First-principles data

Compound; Space group; Theory; Result
orthorhombic neodymium cobaltate; -; r2SCAN+U; "elastic stiffness C11 284 GPa; elastic stiffness C12 91.9 GPa; elastic stiffness C13 168 GPa; elastic stiffness C22 380 GPa; elastic stiffness C23 147 GPa; elastic stiffness C33 351 GPa"
Ca2Pd3CuSn4; P-4m2; r²SCAN; E_f -0.59 eV atom⁻¹